{"compound": "amorphous In-Ga-O with In:Ga = 1:5", "system": "In atom (with a share of the trapped electrons; neighbours O at 2.19, 2.24, 2.25 and 2.55 Å; nearest metal Ga at 2.64 Å; 3.01 Å from the defect) at interstitial H (charge -1; as a hydroxyl; nearest metals Ga at 2.5 Å, In at 2.5 Å, Ga at 2.5 Å, Ga at 2.8 Å and In at 2.9 Å)", "method": "r²SCAN", "remark": "such values missed their lab check, which had only other elements; a learned potential made the glass; metals trap two of the electrons, and in HSE06 such forms are almost never as stable as charge +1; the sign means little, as η is near 1", "C_Q (e²qQ/h) of ¹¹⁵In [MHz]": 368, "electric-field-gradient (EFG) asymmetry η": 0.94}
{"compound": "reaction CpH* → (Cp)* + H* on Si-terminated PtSi(011) (axes b < a < c)", "method": "rev-vdW-DF2", "remark": "a much lower path may exist", "C-H separation at the saddle point for the dissociating bond [Å]": 1.36, "magnitude of the imaginary vibrational wavenumber at the saddle point, slab kept rigid [cm^-1]": 689, "net charge on the adsorbate at the saddle point (Bader partitioning) [e]": -0.78, "E_ZPE(TS) − E_ZPE(IS) [eV]": -0.17}
{"compound": "HfCl2(NH2) → HfCl2 + NH2 (gas phase)", "method": "PBE0-D3(BJ)//ωB97X-D3(BJ)", "remark": "not checked against measurements", "bond dissociation energy at 0 K [eV]": 4.57}
{"compound": "amorphous In-Ga-Zn oxide (In:Ga:Zn = 5:1:6)", "system": "O atom (bonded to 3 In and 1 Zn; 3.16 Å from the defect) at interstitial H (charge -1; as a hydroxyl; nearest metals In at 2.6 Å, Zn at 2.6 Å, In at 2.7 Å, Zn at 2.7 Å and In at 2.8 Å)", "method": "r²SCAN", "remark": "such values missed their lab check; a learned potential made the glass; the structure isn't a minimum in HSE06; it may ionize in a larger cell; metals trap two of the electrons, and in HSE06 such forms are almost never as stable as charge +1; the sign means little, as η is near 1", "¹⁷O QCC (C_Q) [MHz]": -1.71, "electric-field-gradient (EFG) asymmetry η": 0.96}
{"compound": "reaction Ni(iPr-amd)2* → Ni(CH3CH(CH3)NC(CH3)NC(CH3)CH3)(iPr-amd)* + H* on Al/Ni-terminated NiAl(110) precovered with 2.4 CH3 per nm²", "system": "1.64 nm² cell, iPr-amd: N,N'-diisopropylacetamidinate", "method": "optB88-vdW//rev-vdW-DF2", "remark": "the same calculation in rev-vdW-DF2 missed its lab check on clean surfaces' barriers; the surface itself rearranges; the clean surface was searched harder than the layer", "E_TS(covered) − E_TS(clean), both relative to the gas phase [eV]": -0.30}
{"compound": "gas-phase dissociative ionization e⁻ + InMeF(dmp) → InMeF⁺ + dmp + 2 e⁻", "system": "dmp: 3-dimethylaminopropyl", "method": "r²SCAN-D4//ωB97X-D3(BJ)", "remark": "not checked against measurements", "thermochemical threshold at 0 K [eV]": 10.29}
{"compound": "molybdenite (moly disulfide)", "space_group": "P6_3/mmc, hexagonal", "system": "N interstitial defect", "method": "HSE", "nearest-neighbour N–S distance, charge state 0 [Å]": 1.64, "nearest-neighbour N–S distance, charge state -1 [Å]": 1.65}
{"compound": "CuAl", "space_group": "C2/m", "system": "W on Al's site, the 2d Al site, cell with β = 125°", "method": "RPBE", "remark": "not checked against measurements", "E_f − E_f,min for W sites, Cu-rich limit bounded by zero native defect formation energy [eV]": 1.15, "E_f − E_f,min for W sites, Al-rich limit bounded by zero native defect formation energy [eV]": 1.94, "formation energy relative to the most stable W site, at the midpoint of the chemical potential range [eV]": 1.55}
{"compound": "AsF⁻ formation by electron attachment to gas-phase AsF2 with loss of a neutral fluorine atom", "method": "CCSD(T)//ωB97X-D3(BJ)", "remark": "not checked against measurements", "thermochemical threshold at 0 K [eV]": 3.56}
{"compound": "amorphous SiO2 with 4.1 OH per nm²", "system": "reaction O-H* + SiHCl3 → O-SiCl3* + H2 (first ligand exchange), 1.45 nm² cell", "method": "r²SCAN+rVV10", "remark": "not checked against measurements; one patch of a glass that a learned potential made", "adsorption energy E_ads of the reactant (negative = exothermic) [eV]": -0.63, "ΔE from infinitely separated reactants to infinitely separated products [eV]": -1.15, "reaction energy at the best site found, after byproduct desorption and relative to the separated reactants [eV]": -1.40, "ΔE_rxn from separated reactants to products still adsorbed on the surface [eV]": -1.20, "gaseous product desorption energy [eV]": 0.05}
{"compound": "O vacancy near the interface of monoclinic HfO2 with its (001) face on amorphous SiO2", "system": "0.5 Å into the monoclinic HfO2 from interface 2, at a site bonded to 2 Hf + 1 Si", "method": "HSE", "remark": "one site in one model; one charge is only metastable; this method missed its lab check", "ε(-1/-2) − E_VBM (monoclinic HfO2) [eV]": 5.74, "ε(-1/-2) below the conduction band minimum of monoclinic HfO2 [eV]": -0.06, "defect level (-1/-2) above E_V of a-SiO2 [eV]": 6.35, "depth of the (-1/-2) defect level below the conduction band edge of amorphous SiO2 [eV]": 1.12}
{"compound": "O vacancy decorated with NH near the interface of amorphous SiO2 on amorphous InGaZnO4", "system": "at a depth of 3.3 Å in amorphous InGaZnO4 from interface 1", "method": "HSE", "remark": "one site in one model; includes a wider rearrangement of the stack; a lower structure may be missing; the passivant doesn't stay bonded at the defect; an unsure charge correction; not checked against measurements", "NH binding energy (positive = bound) vs. the free radical, charge state +2 before and after [eV]": 1.77, "energy gain upon attaching a gas-phase NH radical (E_F − E_VBM = 0 in amorphous InGaZnO4) [eV]": 4.64, "energy gained on binding a free NH radical with the Fermi energy at midgap in amorphous InGaZnO4 [eV]": 2.02}